low-density amorphous InGaZnO₄ (5.53 g/cm³), O atom (neighbours Zn at 1.95 Å (which has 4 O), In at 2.08 Å (5 O), In at 2.08 Å (5 O); 3.44 Å from the defect) at an O vacancy holding one H (charge 0; as H on metal; the missing O was bonded to 3 In and 1 Ga; nearest metals In at 1.9 Å, Zn at 2.1 Å, In at 2.3 Å, Ga at 3.0 Å and Ga at 3.5 Å)
functional: LAK on r2SCAN geometries
remark: not checked against measurements; a learned potential made the glass; this form is never the stable one in HSE06
contact hyperfine parameter for O-17: -51.5 MHz
smallest-magnitude principal value of the ¹⁷O hyperfine tensor: -41.5 MHz
¹⁷O HFC tensor principal value of intermediate magnitude: -42.0 MHz
largest-magnitude principal value of the ¹⁷O hyperfine tensor: -71.1 MHz